* Ca3MnNiO6 (space group R-3c), Sn_Mn, 1/4 substitution: r2SCAN meta-GGA (remark: not the ground state) unit-cell edge length a 9.186 Å, c-axis lattice parameter 10.59 Å, average of the 6 shortest interatomic distances from the doping site 2.035 Å, relative change in mean atomic volume 2.737 %
* CoPdAu2Ni3 (space group Imm2): HISS maximum local spin moment 2.420 Bohr magnetons
* V3Si2 (space group P4/mbm): DFT (PBEsol) E_form -0.5 eV/atom
* Ti4CoCu3 (space group P4mm), Mo_Ti (site 1 of 3), 1/16 substitution: BEEF-vdW density of states within about 0.4 eV of the Fermi energy 0.802 states/eV per atom
* Ru2PtNiAl4 (space group R-3m): MS-B86bl theoretical electronic band gap 0.0 eV
* BaRh2Ge2(101) surface (space group I4/mmm), 3.9 Å thick film: HSE06 hybrid DFT (remark: doubtful) density of states within about 0.2 eV of the Fermi energy 0.503 states/eV per atom
* WMoS3Se (space group C2/m), 2D form, 3 layers thick: HSE06+D3(BJ) (remark: doubtful) electron affinity χ 3.8 eV
* Si7C (space group Cm): HSE06 hybrid DFT density of states within about 0.4 eV of the Fermi energy 0.032 states/eV per atom
* Ag2AuNTe4 (space group P-421m): PET-MAD-S 1.6 (machine-learned potential) (remark: doubtful: it relaxed to a cell whose proportions differ from the given one's by over 8%) shear modulus (VRH average) 10.97 GPa, Young's modulus E in the Hill approximation 30.74 GPa, elastic modulus C11 68.23 GPa, elastic modulus C12 49.42 GPa, elastic modulus C13 45.77 GPa, elastic modulus C33 54.48 GPa
* La2AgCu3As4 (space group P-4m2), neutral v_As (site 3 of 3), 30-atom supercell, referenced to the pure elements: PET-OMat-S (machine-learned potential) defect formation enthalpy ΔHf 1.9 eV
* Au3Ag2In4 (space group P3m1), (11-20) surface, 6.7 Å film: r2SCAN meta-GGA surface formation energy 0.7 J/m2
* HfGaF5 (space group C2/c), Nb_Hf, 1/4 substitution: HSE06 hybrid DFT theoretical occupied-unoccupied gap 2.828 eV, total magnetization of the cell 1 Bohr magnetons
* B-tantalum pentoxide(001) surface, 10.7 Å thick film: DFT (PBEsol) surface formation energy 1.7 J/m2
* Ba2ZrS2Te2 (space group I4/mmm), neutral He_i, 35-site supercell: DFT (PBEsol) theoretical occupied-unoccupied gap 0.000 eV
* Ga2SeSTe (space group Cc): GLLB-SC direction-averaged hole mass mh (harmonic mean) 0.539 m_e
* GaBiTe2(10-10) surface (space group R-3m), 7.6 Å thick film: TASK VBM depth below vacuum 4.6 eV